Computed values

scandium oxide (C2/m) by WC => theoretical smallest direct gap 3.900 eV [observed: Sc2O3 (Ia-3): band gap 6.0 eV (approximate)]
Hf2SnS3Se3, free-standing 2D crystal by HSE06@PBE => theoretical smallest direct gap 1.706 eV
beta-Ge3N4 (P63/m), started as P63 by HSE06@PBE => theoretical smallest direct gap 3.421 eV
Sr2ZrTiO6 (P4/mmm) by HSE06 => theoretical smallest direct gap 3.928 eV
germanium monosulfide, free-standing 2D crystal, biaxial in-plane strain ε = -2% by HSE06@PBE => theoretical smallest direct gap 2.437 eV
BaSrSnTiO6 (Pmm2) by HSEsol => theoretical smallest direct gap 4.735 eV
GeSi5N8 (R-3m), at 1.5 GPa by r2SCAN+rVV10 => theoretical smallest direct gap 2.916 eV
TiMo3S8 (P-6m2), -2% biaxial strain parallel to (0001) by GFN1-xTB (tight binding) (remark: doubtful: it relaxed to a cell whose proportions differ from the given one's by over 8%) => theoretical smallest direct gap 0.626 eV
Y2GaScAs4 (P3m1), external pressure of 3 GPa by PBE (remark: doubtful: the gap is so narrow that the bands may be crossed or inverted) => theoretical smallest direct gap 0.109 eV
AuGaCl4 (Cmmm) by PBE+D3(BJ) (remark: doubtful: the gap is so narrow that the bands may be crossed or inverted) => theoretical smallest direct gap 0.099 eV
2H-molybdenum diselenide, external pressure of 1 GPa by B3PW91 => theoretical smallest direct gap 2.443 eV [observed: MoSe2 (2H, P63/mmc) at ambient pressure: smallest direct gap 1.69 eV (single crystal, 77 K, A exciton series limit, E perpendicular to c, exciton absorption series)]
SrMgTe2 (P4/mmm) by r2SCAN+rVV10 => theoretical smallest direct gap 0.994 eV